Calculations on GaIn6Sr2 (P-3m1) with HSE06 (remark: doubtful) yield an electronic DOS in a window of about ±0.2 eV centered on the Fermi energy of 0.347 states/eV per atom. Calculations on rutile tantalum(IV) oxide (-3.6% biaxial strain in the (110) plane) with r2SCAN-L yield an electronic DOS in a window of about ±0.2 eV centered on the Fermi energy of 0.326 states/eV per atom, a strain energy Es of 72.70 meV/atom and a mean in-plane stress (negative in compression) of -29.15 GPa. With LDA, we obtain for B2Fe2Pt (P4/mbm) an electronic DOS in a window of about ±0.2 eV centered on the Fermi energy of 0.835 states/eV per atom, a near-EF spin polarization of -24.11 %, a Voigt–Reuss–Hill shear modulus of 79.35 GPa, an E_Hill of 217.3 GPa, a C11 of 387.8 GPa and a C12 of 204.2 GPa. With PBEsol, we obtain for As4LiPt3Sr2 (P-4m2) (on the lattice of Sr2Pt3LiSb4) (remark: doubtful) an electronic DOS in a window of about ±0.2 eV centered on the Fermi energy of 0.353 states/eV per atom.